{"compound": "Cl_O in amorphous In-Ga-Zn-O (In:Ga:Zn = 2:3:1)", "system": "O site originally coordinated by two Ga (1.88, 2.02 Å), one Zn (2.12 Å) and one In (2.22 Å)", "method": "DD-PBE0", "remark": "a learned potential made the glass; not checked against measurements; one site in one model; includes a lasting rearrangement of the glass", "Fermi level, counted upwards from the conduction band minimum, at which the ion takes two electrons and parts into a neutral O vacancy and a distant ion (charge +1) [eV]": 0.11}
{"compound": "near-interface Si dangling bond with three Si back-bonds at HfO₂/Si(001)", "system": "0.7 Å into the Si from interface 2, the lower (001) face of Si against HfO2, total charge 0, reaction: among the atoms of Si-H + HCl, a step that breaks Si-H, O-H and Hf-Cl and forms Si-Cl, Hf-Cl, Hf-H and H-H", "method": "RPBE", "remark": "one path at one site in one model; not checked against measurements", "reaction energy (final less initial state) [eV]": -0.17}
{"compound": "gas-phase dissociation PtMe2(PMe3)⁺ → PtMe(PMe3)⁺ + CH3", "method": "ωB97M-V//ωB97X-D3(BJ)", "remark": "not checked against measurements", "dissociation energy at 0 K [eV]": 1.29}
{"compound": "the gas-phase protolysis Hf(N(CH3)2)3Cp + N2H4 → Hf(N(CH3)2)3(NH2NH) + CpH", "method": "ωB97X-D3(BJ)", "activation entropy at 298 K and 1 bar (from separated reactants, singlet path) [J/(mol K)]": -178.2, "zero-point contribution to the activation enthalpy (from separated reactants, singlet path) [kJ/mol]": -11.7}
{"compound": "a-InGaZnO₄ with 6.9 surface OH sites per nm²", "system": "gain peak (mostly the O-H stretch of OH bonded to Ga and In) in the infrared difference spectrum (after less before, reacting groups only, field normal to the surface, 20 cm-1 line width) of the step O-H* + O-AlCl2* → (O)2AlCl* + HCl (earlier: AlCl3 monomer binds at O-H and loses Cl as HCl), in-plane cell area of 1.2 nm²", "method": "r²SCAN+rVV10", "remark": "not checked against measurements; one small patch, and a learned potential made the glass; other bonds also changed, which the equation doesn't show; the product may have lower forms", "infrared intensity gained (per cell, as that of one line of the same height) [km/mol]": 11}
{"compound": "amorphous In-Ga oxide (In:Ga = 1:2)", "system": "O atom (bonded to 2 In and 2 Ga; to 1 In and 2 Ga without the defect; 2.87 Å from the defect) at interstitial H (charge -1; as a hydroxyl; nearest metals Ga at 2.3 Å, In at 2.5 Å, In at 2.5 Å, In at 2.8 Å and Ga at 3.1 Å)", "method": "r2SCAN meta-GGA", "remark": "not checked against measurements; a learned potential made the glass; metals trap two of the electrons, and in HSE06 such forms are almost never as stable as charge +1; includes a lasting rearrangement of the glass; without the cell's charged background, about 0.2 eV higher per unit of positive charge; with the core hole its sign may differ", "initial-state O 1s binding-energy shift (relative to its element's mean in the defect-free film) [eV]": -0.20, "initial-state O 1s binding-energy shift (relative to the same atom without the defect) [eV]": -0.02}
{"compound": "fluorine interstitial defect in amorphous In-Ga-Zn oxide of metal composition In:Ga:Zn = 1:1:2", "system": "averaged across sites", "method": "HISS + transition-state theory with r²SCAN prefactors", "remark": "a learned potential made the glass; not checked against measurements; a lower hop is often missed; one hop doesn't show how mobile it is", "log10 of the lowest-barrier hop's rate per second (charge -1, F moves to another place, at 100 °C)": -2.4, "log10 of the lowest-barrier hop's rate per second (charge -1, F moves to another place, at 250 °C)": 2.0, "log10 of the lowest-barrier hop's rate per second (charge -1, F moves to another place, at 400 °C)": 4.4}
{"compound": "monoclinic (P21/c) HfO2 with Si on 6.25% of the cation sites and Sn on 6.25% of the cation sites", "system": "stress-free, one quasi-random Hf28Si2Sn2O64 cell", "method": "HSE06 hybrid DFT", "remark": "not checked against measurements", "calculated band gap (counting any defect levels) [eV]": 5.52}